Computed values

1. AgLi₃H₄ (Pmn2₁, orthorhombic): HSE06+D3 theoretical energy gap 3.44 eV
2. VAuO₃ (Pm-3m, cubic): DFT-r2SCAN root mean square Fermi velocity 2.11 10⁵ m/s, plasma frequency along the a axis 1.43 eV, ħω_p,b 1.43 eV, ħω_p,c 1.43 eV
3. TiZr₂Lu₅N₈ (C2/m, monoclinic): DFT-r2SCAN bulk elastic modulus 217 GPa
4. WVO₄ (I4₁md, tetragonal): r²SCAN+U ρ_calc 7.57 g/cc, energy relative to the most stable decomposition products 22 meV atom⁻¹
5. Ti₃Bi₄O₁₂ (R-3, rhombohedral): r²SCAN+U total magnetic moment per atom 0.00 Bohr magnetons per atom
6. ZnSiCO (R3m), temperature: 300, grain: 20: DFT-r2SCAN largest eigenvalue of κ_lat (r2SCAN, phonon BTE, T = 300 K) 36.23 W m-1 K-1, isotropic average of the lattice thermal conductivity tensor at room temperature without isotopic disorder (phonon Boltzmann equation, r2SCAN meta-GGA) 37.61 W m-1 K-1, four-phonon (4ph) share of scattering among the phonons responsible for heat transport at room temperature from the Peierls–Boltzmann equation in r2SCAN 6.5 %, r2SCAN BTE mean free path Λ_50 at 50% thermal conductivity accumulation at room temperature 96.6 nm, lattice contribution to the thermal conductivity along a at room temperature (Boltzmann transport, r2SCAN functional) 36.23 W m-1 K-1, lattice contribution to the thermal conductivity along b at room temperature (Boltzmann transport, r2SCAN meta-GGA) 36.23 W m-1 K-1
7. RhCa₃ (C2/m, monoclinic): phonons alone in r²SCAN, at 300 K r2SCAN electron mean free path at room temperature 12.8 nm
8. InN (Pa-3, cubic): DFT-HSE06 theoretical energy gap 0.00 eV [experiment: InN (phase not stated): band gap = 0.7 eV (typical value)]
9. Ba2TaO4 (Pnma): DFT-r2SCAN heat of formation -2.93 eV per atom
10. MnCrSi₄ (P6₂22, hexagonal), double counting: fixed, bands: r2scan, kelvin: 600: r²SCAN+DMFT at 600 K with a fixed double counting, paramagnetic, with an assumed rate for phonons (remark: with mostly assumed scattering) dc resistivity ρ at T = 600 K (DMFT) 166 micro-ohm cm, thermopower at 600 K from DMFT -9 μV K⁻¹
11. OsRuRe₆ (P-3m1, trigonal): DFT-r2SCAN heat of formation -0.06 eV per atom
12. AlSc₄N₄ (I4/mmm, tetragonal): DFT-r2SCAN total magnetic moment per atom 0.00 Bohr magnetons per atom
13. RhLi₅N₄ (P4/m, tetragonal), spin-orbit: if heavy: DFT-r2SCAN logarithmically averaged phonon energy ħω_log 22.5 meV, r2SCAN London penetration depth λ_L in the clean limit, including any SOC correction 61 nm, ξ_clean (r²SCAN, incl. spin-orbit coupling correction, if any) 160 nm, superconducting gap variation across the Fermi surface (r2SCAN, SOC-corrected where applicable) 89 %, λ⟨ω²⟩ (r2SCAN, with any SOC correction) 861 meV²
14. In₂Se₃ (P6₃mc, hexagonal): HSE06 with spin-orbit coupling where it matters, at 300 K electron density-of-states effective mass (HSE06) 1.34 m_0
15. Ga₂CaO₄(1 1 2) surface (Pnma, orthorhombic): DFT-PBEsol surface energy 1.12 J m-2
16. MoO (P42/mmc): r²SCAN+U bulk elastic modulus 118 GPa
17. SnLa₂O (P4/nmm, tetragonal): DFT-r2SCAN G 31 GPa, E 81 GPa
18. ordered CdSb₀.₅As₀.₅ (Pca2₁, orthorhombic): r²SCAN's bands fitted to HSE06's (with spin-orbit coupling) E_CBM − E_VBM of the bands used (HSE06+SOC) 0.39 eV
19. NaSbSe₂ (Fd-3m, cubic): r²SCAN+rVV10 G 27 GPa, E 67 GPa
20. PtSeS (R3m, rhombohedral): vdW-DF-cx total magnetic moment per atom 0.00 Bohr magnetons per atom
21. SiC (Pbam, orthorhombic): DFT-HSE06 theoretical E_g (direct) 3.75 eV, ρ_calc 3.18 g/cc, energy relative to the most stable decomposition products 58 meV atom⁻¹ [experiment: SiC (3C, F-43m): smallest direct gap = 5.8 eV (X5v-X1c critical point transition, assigned with band calculation, reflectivity); SiC (α (hexagonal), P63mc): density = 3.211 g/cm³]
22. ZrScN₂ (P-3m1, trigonal): DFT-r2SCAN ρ_calc 5.81 g/cc, energy relative to the most stable decomposition products 38 meV atom⁻¹, energy of cohesion 6.89 eV per atom, density of states at the Fermi level 0.19 per eV per atom
23. Be5H2Se4 (I-4): DFT-r2SCAN cell volume per atom 14.4 Å^3/atom
24. As₃Te₂ (R-3m, rhombohedral): optB86b-vdW ρ_calc 6.52 g/cc, energy relative to the most stable decomposition products 94 meV atom⁻¹, density of states at the Fermi level 0.60 per eV per atom
25. Ru₂ThP₂ (Pnma, orthorhombic), temperature: 300: Boltzmann equation in PET-OMat, on a structure that the potential relaxed and DFT didn't coherence fraction κ_C/κ_L at room temperature (MLIP, BTE) 1.44 %, relative contribution of four-phonon processes to the scattering of heat-carrying modes at room temperature, from the Boltzmann transport equation with a machine-learned potential 2.5 %, phonon mean-free-path at a normalised accumulated thermal conductivity of 0.5 at room temperature (Peierls–Boltzmann equation, ML interatomic potential) 87.8 nm, lattice thermal conductivity κ_a at room temperature (Boltzmann transport, ML potential) 8.57 W m-1 K-1, lattice contribution to the thermal conductivity along b at room temperature (Boltzmann transport, ML interatomic potential) 10.39 W m-1 K-1, lattice thermal conductivity along [001] at room temperature obtained by solving the BTE with MLIP force constants 7.18 W m-1 K-1
26. Na2PdH2 (I4/mmm): DFT-r2SCAN total magnetic moment per atom 0.00 Bohr magnetons per atom
27. Zn₄Ca₃ON₄ (R-3m, rhombohedral): DFT-r2SCAN cell volume per atom 12.5 Å^3/atom
28. InZrF5 (Cmce), (100) surface: DFT-r2SCAN surface energy 0.16 J m-2
29. BiYTe (I4/mmm, tetragonal): r²SCAN+rVV10 G 36 GPa, E 91 GPa
30. Be2Nb2O7 (C2): DFT-HSE06 cell volume per atom 10.7 Å^3/atom
31. KNa₅O₆(1 2 0) surface (Amm2, orthorhombic): DFT-r2SCAN surface energy 0.54 J m-2
32. La₂O₂Te(1 0 3) surface (I4/mmm, tetragonal): DFT-r2SCAN surface energy 0.68 J m-2